Calculations on the complex formed by a N atom occupying an O lattice site and a N atom occupying an O lattice site in monoclinic zirconia in P2_1/c, No. 14 (charge +2, spin 1, on the O site with 3 Zr at a mean 2.09 Å and the O site with 3 Zr at a mean 2.09 Å, about C1 symmetry, nucleus: Zr with 5 O at 2.03 to 2.17 Å and 2 N at 2.23 to 2.38 Å, 2.23 Å from the atom with the most spin) with r2SCAN on HSE06 geometries (remark: the ground state is unsure; the isotropic part lacks core polarization; in a test radical the isotropic part was over 25% off the all-electron value) yield a Zr-91 spin-dipolar hyperfine constant A_dip (A∥ = A_iso + 2A_dip) of -4.88 MHz.